Simulation summary

According to r2SCAN-D4//ωB97X-D3(BJ), the ionizing collision of an electron with a free InCl$_2$Br molecule producing InClBr + Cl⁺ + 2e (remark: not checked against measurements) has a 0 K thermochemical limit for the reaction of 16.61 eV.
At the r2SCAN-D4//ωB97X-D3(BJ) level, the dissociation of an isolated PtOCl$_2$ molecule into PtOCl and Cl⁻ upon capture of a free electron (remark: not checked against measurements; a ground state's spin is unsure) shows a 0 K thermochemical limit for the reaction of -1.24 eV.
According to r2SCAN-D4//ωB97X-D3(BJ), the dissociation of an isolated ZrH$_3$Cl molecule into ZrH$_3$ and Cl⁻ upon capture of a free electron (remark: not checked against measurements) has a 0 K thermochemical limit for the reaction of 1.73 eV.
According to CCSD(T)//ωB97X-D3(BJ), the gas-phase ion-pair formation e⁻ + SnH2(OMe)2 → SnH2(OMe)⁻ + OCH3⁺ (rearranged) + e⁻ (remark: not checked against measurements) has a 0 K thermochemical limit for the reaction of 8.39 eV.
According to B2GP-PLYP-D3(BJ)//ωB97X-D3(BJ), the process e⁻ + AlCl(NH$_2$) → AlCl⁻ + NH$_2$ (DEA, gas phase) (remark: not checked against measurements) has a 0 K thermochemical limit for the reaction of 2.40 eV.
According to ωB97M-V//ωB97X-D3(BJ), the process e⁻ + RuH$_2$(PF$_3$)$_3$ → RuH$_2$(PF$_3$)$_2$⁻ + PF$_3$ (DEA, gas phase) (remark: not checked against measurements) has a 0 K thermochemical limit for the reaction of -0.26 eV.
According to ωB97M-V//ωB97X-D3(BJ), O-atom loss on electron ionization of gaseous AsO(OH)$_2$ (products: As(OH)$_2$⁺ + O + 2 e⁻) (remark: not checked against measurements) has a 0 K thermochemical limit for the reaction of 10.98 eV.
At the r2SCAN-D4//ωB97X-D3(BJ) level, the formation of the LaCl$_2$(AsH$_3$)⁺/Cl⁻ ion pair in electron collisions with free LaCl$_3$(AsH$_3$) molecules (remark: not checked against measurements) shows a 0 K thermochemical limit for the reaction of 7.19 eV.
According to CCSD(T)//ωB97X-D3(BJ), the dissociation of an isolated SiH$_3$(SH) molecule into SiH$_2$(SH) and H⁻ upon capture of a free electron (remark: not checked against measurements) has a 0 K thermochemical limit for the reaction of 3.10 eV.
According to CCSD(T)//ωB97X-D3(BJ), the gas-phase dissociative ionization e⁻ + InH3(SMe2) → InH3⁺ (as loosely held pieces) + Me2S + 2 e⁻ (remark: not checked against measurements) has a 0 K thermochemical limit for the reaction of 10.27 eV.
At the B2GP-PLYP-D3(BJ)//ωB97X-D3(BJ) level, the gas-phase dissociative ionization e⁻ + HfCp2F2 → HfCpF2 + Cp⁺ + 2 e⁻ (remark: not checked against measurements) shows a 0 K thermochemical limit for the reaction of 12.33 eV.
At the B2GP-PLYP-D3(BJ)//ωB97X-D3(BJ) level, the gas-phase dissociative electron attachment e⁻ + GeMe3(SiH3) → GeMe2(SiH3) + CH3⁻ (remark: not checked against measurements) shows a 0 K thermochemical limit for the reaction of 3.30 eV.
At the r2SCAN-D4//ωB97X-D3(BJ) level, the process e⁻ + GaCl(NH$_2$) → GaCl⁻ + NH$_2$ (DEA, gas phase) (remark: not checked against measurements) shows a 0 K thermochemical limit for the reaction of 1.09 eV.
At the r2SCAN-D4//ωB97X-D3(BJ) level, the gas-phase ion-pair formation e⁻ + 4-NCC6H4NH2 → C6H6N⁺ (SMILES Nc1cc[c]cc1) + CN⁻ + e⁻ (parent molecule: 4-aminobenzonitrile) (remark: not checked against measurements) shows a 0 K thermochemical limit for the reaction of 9.47 eV.
At the PBE0-D3(BJ)//ωB97X-D3(BJ) level, the breakup of a free Co(SiH$_3$) molecule into atomic cobalt and SiH$_3$⁻ on electron capture (remark: not checked against measurements) shows a 0 K thermochemical limit for the reaction of 1.08 eV.
According to PBE0-D3(BJ)//ωB97X-D3(BJ), the gas-phase dissociative ionization e⁻ + SOBr2 → SBr2⁺ + O + 2 e⁻ (remark: not checked against measurements) has a 0 K thermochemical limit for the reaction of 13.24 eV.
According to ωB97M-V//ωB97X-D3(BJ), O-atom loss on electron ionization of gaseous ReO$_2$Cl (products: ReOCl⁺ + O + 2 e⁻) (remark: not checked against measurements) has a 0 K thermochemical limit for the reaction of 15.69 eV.
According to PBE0-D3(BJ)//ωB97X-D3(BJ), the gas-phase dissociative ionization e⁻ + BMe2(OiPr) → BMe(OiPr)⁺ + CH3 + 2 e⁻ (remark: not checked against measurements) has a 0 K thermochemical limit for the reaction of 9.73 eV.
According to ωB97M-V//ωB97X-D3(BJ), the gas-phase dissociative ionization e⁻ + BCl(NEtMe) → B(NEtMe)⁺ + Cl + 2 e⁻ (remark: not checked against measurements) has a 0 K thermochemical limit for the reaction of 11.76 eV.
At the ωB97M-V//ωB97X-D3(BJ) level, the process e⁻ + NbO$_2$(OH) → NbO$_2$⁻ + OH (DEA, gas phase) (remark: not checked against measurements; spin-contaminated) shows a 0 K thermochemical limit for the reaction of 3.25 eV.
According to ωB97M-V//ωB97X-D3(BJ), the production of SH⁻ plus SeCl by dissociative attachment of a free electron to vapor-phase SeCl(SH) (remark: not checked against measurements) has a 0 K thermochemical limit for the reaction of 0.08 eV.
According to B2GP-PLYP-D3(BJ)//ωB97X-D3(BJ), the gas-phase dissociative electron attachment e⁻ + AlCl2(SMe) → AlCl2⁻ + SMe (remark: not checked against measurements) has a 0 K thermochemical limit for the reaction of 1.50 eV.
At the r2SCAN-D4//ωB97X-D3(BJ) level, the gas-phase dissociative ionization e⁻ + dmp → (CH3)2NCH2CH2CH⁺ (rearranged) + H + 2 e⁻ (parent molecule: 3-dimethylaminopropyl radical) (remark: not checked against measurements) shows a 0 K thermochemical limit for the reaction of 8.98 eV.
At the CCSD(T)//ωB97X-D3(BJ) level, the ionizing collision of an electron with a free ZrH$_2$ molecule producing ZrH + H⁺ + 2e (remark: not checked against measurements; a ground state's spin is unsure) shows a 0 K thermochemical limit for the reaction of 16.67 eV.